compound	space group	system	method	result
La2IrIn8	Cmmm	Zr substituting for La, 1 in 6	r2SCAN+SOC	N(E) within ~0.4 eV of E_F 0.376 states/eV per atom
orthorhombic Ca2ZnO3(100) surface	Cmc21	11.2 Å film	DFT-PBEsol	EA 1.31 eV
trigonal Sr2TeBr2	P-3m1	Se dopant on a Br site (SeBr), 1 in 12	r2SCAN+D3(BJ)	M_tot per cell 1 μ_B; largest local spin magnetic moment μ_spin 0.417 μ_B
orthorhombic ZrSnTe4	Cmc21	sheet, 2 layers	r2SCAN+D3(BJ)	harmonic average of the effective mass of holes over crystal directions 0.422 m₀
BaRh2In	R-3m	(10-10) surface, 8.0 Å film	r2SCAN+SOC	work function 3.32 eV
monoclinic Pt2In3	C2/m	-	rSCAN	N(E) within ~0.4 eV of E_F 0.227 states/eV per atom
A15 tungsten	-	Ti on a lattice site (TiW) (14-fold site), 6.25% Ti	HSE03	N(E) within ~0.4 eV of E_F 0.450 states/eV per atom
monoclinic potassium hexabromoiridate(IV)	C2/m	(001) face, 5.9 Å film	DFT-r2SCAN	calculated band gap E_g 0.00 eV